DFT results

We ran DFT-r2SCAN on a neutral Bi vacancy in SrBi2O6 (P-31m) (Bi-rich) and found that its unrelaxed defect formation energy is 11.46 eV and its change in net magnetic moment is 1 Bohr magnetons.
We ran DFT-r2SCAN on the complex formed by a vacant O site and B incorporated on the Be sublattice in bromellite (BeO) (remark: B_Be–v_O can rearrange into a lower defect) and found that its E(+/3+) - E_VBM is 2.51 eV and its E(-/+) - E_VBM is 5.92 eV.
When the complex formed by an interstitial N atom and Nb incorporated on the Hf sublattice in monoclinic HfO2 is calculated with PBE0 (remark: Nb_Hf–N_i(-3) can rearrange into a lower defect; Nb_Hf–N_i can rearrange into a lower defect; N_i(-3) can rearrange into a lower defect; the host may rearrange around N_i(-3); N_i can rearrange into a lower defect), the binding energy E_b for Nb_Hf (q = 0) + N_i (q = -3) -> (Nb_Hf-N_i) (q = -3) (positive = bound) is 0.41 eV.
We ran DFT-r2SCAN on the (001) surface plane of Mn3B4 (No. 71) (top layer Mn, then B) and found that its work function Φ is 3.42 eV.